First-principles data

When Ba2CuAgCd2S5 (Cm) is calculated with r2SCANh+SOC, the calculated smallest direct gap is 2.020 eV. When HfZrMoRh (P4mm) is calculated with r2SCAN meta-GGA, the volume is 17.8 Å³/atom. We ran HSE06 hybrid DFT on Ca2AuCu (Fm-3m) and found that its volume is 23.9 Å³/atom. When YGa6AlN8 (P-42m) is calculated with GGA-PBEsol, the static permittivity is 11.2. When InGa2Al3P6 (P-4m2) is calculated with PET-OMAD-S (machine-learned potential), the lowest optical phonon at the zone centre (negative if imaginary) is 55.95 cm⁻¹, the mean lattice thermal conductivity at 300 K is 26.64 W/(m K), the lattice thermal conductivity across the c axis at 300 K is 31.08 W/(m K), the lattice thermal conductivity along the c axis at 300 K is 17.75 W/(m K) and the mean lattice thermal conductivity at 300 K with a single isotope of each element is 26.94 W/(m K). We ran HSE06 hybrid DFT on CuMn2InS4 (I-42m) (fixed CuMn2InSe4 cell) and found that its lowest optical phonon at the zone centre (negative if imaginary) is 41.87 cm⁻¹. We ran AM05 on TiAuAl (Immm) and found that its density of states within about 0.2 eV of the Fermi level is 0.841 states/eV per atom. When moncheite (platinum ditelluride) (under uniaxial strain of +0.5% in the [11-20] direction) is calculated with PET-OMat-S (machine-learned potential), the lowest optical phonon at the zone centre (negative if imaginary) is 108.0 cm⁻¹. When MgV2S6 (C2/m) (-1.5% biaxial strain in the (001) plane) is calculated with GGA-PBEsol, the lowest optical phonon at the zone centre (negative if imaginary) is 77.79 cm⁻¹. When NbWS3Te (P3m1) is calculated with HSE06+D3(BJ) (remark: without LO-TO splitting), the top optical phonon is 430 cm-1. When ordered Sn0.5Ge2.5N4 (Pm) is calculated with HSEsol+SOC, the calculated band gap is 3.24 eV. We ran PET-MAD-S 1.6 (machine-learned potential) on LaAgZnAl2 (I-4m2) (remark: without LO-TO splitting) and found that its top optical phonon is 344 cm-1. When In2Ga3P3Te2Se (Pmm2) is calculated with SCAN (remark: doubtful: it includes the strain energy of another functional's geometry), the energy of mixing from In2Ga3P3Se3 and In2Ga3P3Te3 in the Pmm2 structure is 8.218 meV/atom. We ran MACE-MPA-0 (machine-learned potential) on Mo3Ni (Pm-3n) and found that its volume is 14.7 Å³/atom. When Rb2LaBiSe4 (P2/m) is calculated with WC, the volume is 32.6 Å³/atom. When CsRbN3I (P4212) is calculated with PET-MAD-S 1.6 (machine-learned potential), the volume is 28.6 Å³/atom.